First-principles data

| formula | case | theory | remark | shortest bond length Mo-F [Å] | longest bond length Mo-F [Å] | shortest bond length Mo-N (to the surface) [Å] | longest bond length Mo-N (to the surface) [Å] | height above the adsorbate-free surface's top heavy atom [Å] |
|---|---|---|---|---|---|---|---|---|
| bare AlN(10-10) surface | Mo atom (in F4Mo; bonded to 4 F, and to 2 N of the surface) of reacted MoF6 (split into F4Mo (on Al and N) and 2 × F (on Al)), surface concentration Γ = 1.08 nm⁻² | r²SCAN+rVV10 | other products may be lower | 1.83 | 2.24 | 1.75 | 1.94 | 1.3 |